Computed values

Crystal & System & Method & r_N–Si (extra reactant–reactant bond) [angstrom] & MBO of the extra N–Si bond between the two reactants & Overall charge on the first reactant's atoms by Hirshfeld (stockholder) partitioning [e] \\
\hline
product complex of the gas-phase reaction Si(CH3)2(N(CH3)2)2 + cyclo[NHSiH2NHSiH2] → Si(CH3)2(N(CH3)2)(cyclo[NSiH2NHSiH2]) + HN(CH3)2 & singlet; second reactant: a molecular model of a silazane ring of two Si; surface modeled: silicon nitride & ωB97X-D3(BJ) & 2.17 & 0.41 & 0.29 \\